{"formula": "Cu2CaGe2", "sg": "I4/mmm", "xc": "r2SCAN+SOC", "remark": "The undoped crystal's own electrons and holes change the coefficient by 10 μV/K or more up to 10²¹ per cm³ at 300 K, up to 10²¹ at 600 K and up to 10²¹ at 900 K, and the second set's often at heavier doping and lower temperature too. Those values hang on the overlap, and on giving electrons and holes the same relaxation time. r2SCAN can close a real gap", "number density of carriers of each sign without doping at room temperature [per cm³]": 8.2e+21, "number density of carriers of each sign without doping at 600 K [per cm³]": 8.3e+21, "number density of carriers of each sign without doping at 900 K [per cm³]": 8.3e+21}
{"formula": "rock-salt PbTe", "sg": "Fm-3m", "xc": "HSE06+SOC", "number density of carriers of each sign without doping at room temperature [per cm³]": 4.3e+16, "number density of carriers of each sign without doping at 600 K [per cm³]": 1.4e+18, "number density of carriers of each sign without doping at 900 K [per cm³]": 7.6e+18}
{"formula": "YP7", "sg": "P21/c", "xc": "r2SCAN+SOC", "remark": "The undoped crystal's own electrons and holes change the coefficient by 10 μV/K or more up to 10¹⁸ per cm³ at 600 K and up to 10¹⁹ at 900 K, and the second set's often at heavier doping and lower temperature too. Those values, of which some even have their sign reversed, hang on the gap, and on giving electrons and holes the same relaxation time. r2SCAN usually makes a gap too narrow. HSE06 gives these bands a gap of 1.14 eV", "number density of carriers of each sign without doping at 600 K [per cm³]": 1.3e+17, "number density of carriers of each sign without doping at 900 K [per cm³]": 2.8e+18}
{"formula": "Ca3SiO", "sg": "Imma", "xc": "HSE06+SOC", "number density of carriers of each sign without doping at room temperature [per cm³]": 6.5e+13, "number density of carriers of each sign without doping at 600 K [per cm³]": 6.8e+16, "number density of carriers of each sign without doping at 900 K [per cm³]": 9.8e+17}
{"formula": "Sn2CaS3", "sg": "I4/mmm", "xc": "r2SCAN+SOC", "remark": "The undoped crystal's own electrons and holes change the coefficient by 10 μV/K or more up to 10¹⁹ per cm³ at 600 K and up to 10¹⁹ at 900 K, and the second set's often at heavier doping and lower temperature too. Those values hang on the gap, and on giving electrons and holes the same relaxation time. r2SCAN usually makes a gap too narrow. HSE06 gives these bands a gap of 0.47 eV", "number density of carriers of each sign without doping at room temperature [per cm³]": 2.4e+16, "number density of carriers of each sign without doping at 600 K [per cm³]": 1.6e+18, "number density of carriers of each sign without doping at 900 K [per cm³]": 8.7e+18}
{"formula": "Bi2Ca2O2S3", "sg": "C2/m", "xc": "r2SCAN+SOC", "number density of carriers of each sign without doping at 900 K [per cm³]": 1.7e+16}
{"formula": "Sr2Sn(Se4)(OH)6·6H2O", "sg": "P-1", "xc": "HSE06+SOC", "number density of carriers of each sign without doping at 900 K [per cm³]": 3.1e+16}
{"formula": "Sn2AuAs3", "sg": "Cc", "xc": "r2SCAN+SOC", "remark": "The undoped crystal's own electrons and holes change the coefficient by 10 μV/K or more up to 10²⁰ per cm³ at 300 K, up to 10²⁰ at 600 K and up to 10²¹ at 900 K, and the second set's often at heavier doping and lower temperature too. Those values, of which some even have their sign reversed, hang on the overlap, and on giving electrons and holes the same relaxation time. r2SCAN can close a real gap. HSE06 gives these bands no gap", "number density of carriers of each sign without doping at room temperature [per cm³]": 1.3e+20, "number density of carriers of each sign without doping at 600 K [per cm³]": 1.6e+20, "number density of carriers of each sign without doping at 900 K [per cm³]": 2.1e+20}
{"formula": "CdCu2SiTe2Se2", "sg": "Fmm2", "xc": "r2SCAN+SOC", "remark": "The undoped crystal's own electrons and holes change the coefficient by 10 μV/K or more up to 10¹⁸ per cm³ at 600 K and up to 10¹⁹ at 900 K, and the second set's often at heavier doping and lower temperature too. Those values, of which some even have their sign reversed, hang on the gap, and on giving electrons and holes the same relaxation time. r2SCAN usually makes a gap too narrow. HSE06 gives these bands a gap of 1.08 eV", "number density of carriers of each sign without doping at room temperature [per cm³]": 1.8e+14, "number density of carriers of each sign without doping at 600 K [per cm³]": 1.3e+17, "number density of carriers of each sign without doping at 900 K [per cm³]": 1.8e+18}
{"formula": "Cu2HgSnSe2S2", "sg": "Fmm2", "xc": "HSE06+SOC", "number density of carriers of each sign without doping at room temperature [per cm³]": 1.2e+14, "number density of carriers of each sign without doping at 600 K [per cm³]": 7.8e+16, "number density of carriers of each sign without doping at 900 K [per cm³]": 9.6e+17}
{"formula": "lonsdaleite Ge", "xc": "HSE06+SOC", "number density of carriers of each sign without doping at room temperature [per cm³]": 7.8e+15, "number density of carriers of each sign without doping at 600 K [per cm³]": 4.7e+17, "number density of carriers of each sign without doping at 900 K [per cm³]": 3e+18}
{"formula": "ordered AlSb0.5P0.5", "sg": "I-42d", "xc": "r2SCAN+SOC", "number density of carriers of each sign without doping at 900 K [per cm³]": 1.3e+16}
{"formula": "Ag3YSe3", "sg": "R-3", "xc": "HSE06+SOC", "number density of carriers of each sign without doping at 900 K [per cm³]": 3e+15}
{"formula": "ZrNI", "sg": "R-3m", "xc": "r2SCAN+SOC", "remark": "The undoped crystal's own electrons and holes change the coefficient by 10 μV/K or more up to 10¹⁸ per cm³ at 600 K and up to 10¹⁹ at 900 K, and the second set's often at heavier doping and lower temperature too. Those values hang on the gap, and on giving electrons and holes the same relaxation time. r2SCAN usually makes a gap too narrow. HSE06 gives these bands a gap of 1.07 eV", "number density of carriers of each sign without doping at room temperature [per cm³]": 2.7e+14, "number density of carriers of each sign without doping at 600 K [per cm³]": 2.6e+17, "number density of carriers of each sign without doping at 900 K [per cm³]": 3.2e+18}
{"formula": "Cd2BiAg3O6", "sg": "C2/m", "xc": "HSE06+SOC", "number density of carriers of each sign without doping at 600 K [per cm³]": 7.6e+16, "number density of carriers of each sign without doping at 900 K [per cm³]": 1.5e+18}
{"formula": "Al4ThC4", "sg": "I4/m", "xc": "r2SCAN+SOC", "remark": "The undoped crystal's own electrons and holes change the coefficient by 10 μV/K or more up to 10¹⁹ per cm³ at 300 K, up to 10²⁰ at 600 K and up to 10²⁰ at 900 K, and the second set's often at heavier doping and lower temperature too. Those values, of which some even have their sign reversed, hang on the gap, and on giving electrons and holes the same relaxation time. r2SCAN usually makes a gap too narrow. HSE06 gives these bands a gap of 0.35 eV", "number density of carriers of each sign without doping at room temperature [per cm³]": 2.4e+18, "number density of carriers of each sign without doping at 600 K [per cm³]": 2.9e+19, "number density of carriers of each sign without doping at 900 K [per cm³]": 8.9e+19}
{"formula": "BiSe2", "sg": "C2/m", "xc": "r2SCAN+SOC", "remark": "The undoped crystal's own electrons and holes change the coefficient by 10 μV/K or more up to 10¹⁸ per cm³ at 600 K and up to 10¹⁹ at 900 K, and the second set's often at heavier doping and lower temperature too. Those values hang on the gap, and on giving electrons and holes the same relaxation time. r2SCAN usually makes a gap too narrow. HSE06 gives these bands a gap of 0.99 eV", "number density of carriers of each sign without doping at 600 K [per cm³]": 5.9e+16, "number density of carriers of each sign without doping at 900 K [per cm³]": 1.7e+18}
{"formula": "In4SiS4", "sg": "Cc", "xc": "r2SCAN+SOC", "remark": "The undoped crystal's own electrons and holes change the coefficient by 10 μV/K or more up to 10¹⁸ per cm³ at 900 K, and the second set's often at heavier doping and lower temperature too. Those values hang on the gap, and on giving electrons and holes the same relaxation time. r2SCAN usually makes a gap too narrow. HSE06 gives these bands a gap of 1.18 eV", "number density of carriers of each sign without doping at 600 K [per cm³]": 1.2e+16, "number density of carriers of each sign without doping at 900 K [per cm³]": 5.5e+17}
{"formula": "kesterite-type ZnAg2GeSe4", "xc": "r2SCAN+SOC", "remark": "The undoped crystal's own electrons and holes change the coefficient by 10 μV/K or more up to 10¹⁹ per cm³ at 900 K, and the second set's often at heavier doping and lower temperature too. Those values, of which some even have their sign reversed, hang on the gap, and on giving electrons and holes the same relaxation time. r2SCAN usually makes a gap too narrow. HSE06 gives these bands a gap of 1.23 eV", "number density of carriers of each sign without doping at 600 K [per cm³]": 2.7e+16, "number density of carriers of each sign without doping at 900 K [per cm³]": 5.3e+17}
{"formula": "PdV2O6", "sg": "C2/c", "xc": "HSE06+SOC", "number density of carriers of each sign without doping at 900 K [per cm³]": 1.7e+15}
{"formula": "ordered W0.5Mo0.5O3", "sg": "Amm2", "xc": "r2SCAN+SOC", "number density of carriers of each sign without doping at 900 K [per cm³]": 5.5e+15}
{"formula": "Pd4ZrHf2Sb4", "sg": "I-42m", "xc": "HSE06+SOC", "number density of carriers of each sign without doping at 600 K [per cm³]": 1.1e+16, "number density of carriers of each sign without doping at 900 K [per cm³]": 5.3e+17}
{"formula": "InGeTe3", "sg": "P-31m", "xc": "r2SCAN+SOC", "remark": "The undoped crystal's own electrons and holes change the coefficient by 10 μV/K or more up to 10¹⁸ per cm³ at 600 K and up to 10¹⁹ at 900 K, and the second set's often at heavier doping and lower temperature too. Those values, of which some even have their sign reversed, hang on the gap, and on giving electrons and holes the same relaxation time. r2SCAN usually makes a gap too narrow. HSE06 gives these bands a gap of 0.78 eV", "number density of carriers of each sign without doping at room temperature [per cm³]": 3.1e+14, "number density of carriers of each sign without doping at 600 K [per cm³]": 2.2e+17, "number density of carriers of each sign without doping at 900 K [per cm³]": 3.4e+18}
{"formula": "SiAsS", "sg": "P-1", "xc": "r2SCAN+SOC", "number density of carriers of each sign without doping at 900 K [per cm³]": 1.5e+16}